First-principles data

## NaBa<sub>3</sub>RuO<sub>6</sub> (R-3c, #167)
r2SCAN meta-GGA results
maximum spin moment within an atomic sphere: 1.59 μB
average spin splitting within 1 eV below the valence band maximum: 0.006 eV
mean spin-splitting energy over the first 1 eV of the unoccupied bands: 0.003 eV
altermagnetic stabilisation energy, min E<sub>other</sub> − min E<sub>AM</sub>: 5.0 meV per magnetic atom